DFT results

## HfScIr2 (space group Fm-3m)
DFT-HSE06 results
average DOS within approximately ±0.4 eV of the Fermi level: 0.586 states/eV per atom